Simulation summary

When the (1 0 0) surface plane of monoclinic intermetallic MnFe₆ (C2/m, No. 12) (slab thickness = 13.3 Å) is calculated with PBE, the electronic density of states near the Fermi level (within about 0.2 eV) is 1.053 states/eV per atom, the spin polarisation in the vicinity of the Fermi level is 23.61 % and the maximum site-projected spin moment is 2.709 μ_B. We ran PBEsol on the (1 0 0) surface plane of tetragonal intermetallic AuCuAl₄ (I422, No. 97) (slab thickness = 6.2 Å) and found that its electronic density of states near the Fermi level (within about 0.2 eV) is 0.469 states/eV per atom. When a (101̄0) thin film of titanium (~13 Å thick, outermost Ti replaced by Nb) is calculated with r²SCAN, the electronic density of states near the Fermi level (within about 0.2 eV) is 1.281 states/eV per atom. When the (001) surface of rock-salt LaTe (Fm-3m) (13.0 Å film) is calculated with PBE+SOC, the electronic density of states near the Fermi level (within about 0.2 eV) is 0.771 states/eV per atom. When the (1 1 0) surface plane of orthorhombic CoNiB (cobalt nickel boride) (Fmmm, No. 69) (slab thickness = 3.6 Å) is calculated with PBE, the electronic density of states near the Fermi level (within about 0.2 eV) is 1.061 states/eV per atom, the spin polarisation in the vicinity of the Fermi level is -57.14 % and the maximum site-projected spin moment is 1.270 μ_B. When the (1 0 0) surface plane of tetragonal TiMoN (titanium molybdenum nitride) (I4̄m2, No. 119) (slab thickness = 6.4 Å) is calculated with LDA, the electronic density of states near the Fermi level (within about 0.2 eV) is 0.887 states/eV per atom. We ran SCAN on hexagonal Co₃Ge₂ (cobalt germanide) (P6̄m2, No. 187) and found that its electronic density of states near the Fermi level (within about 0.2 eV) is 0.617 states/eV per atom, its spin polarisation in the vicinity of the Fermi level is -31.71 % and its maximum site-projected spin moment is 1.250 μ_B. When T′-phase lanthanum cuprate is calculated with PBEsol (remark: doubtful), the electronic density of states near the Fermi level (within about 0.2 eV) is 0.163 states/eV per atom.